First-principles data

VW$_2$ [I4/mmm, No. 139] was studied in DFT-r2SCAN, where its a-axis lattice constant equals 3.106 Å, its unit-cell parameter c equals 9.285 Å, its density ρ equals 15.52 g/cm³, its avg. NN distance r$_{NN}$ equals 2.676 Å and its minimum distance between any two atoms equals 2.676 Å.
The (11$\bar{2}$0) face of Sc$_2$SbTe [P6$_3$/mmc, No. 194] (10.2 Å film) was studied in DFT-HSE06, where its computed bandgap equals 0.00 eV.
Neutral V$_{S}$ (site 2 of 2) in Hf$_3$S$_4$Te$_2$ [P$\bar{3}$m1, No. 164] (36-atom cell, from the pure elements) was studied in r²SCAN+D3(BJ), where its defect formation energy equals 4.89 eV.
La$_5$YAs$_6$ [C2/m, No. 12] was studied in vdW-DF3-opt1, where its DOS within ~0.4 eV of E$_F$ equals 0.158 states/eV per atom.